When Zn4WO7 (space group #216) is calculated with DFT-PBEsol, the calculated smallest direct gap is 2.778 eV.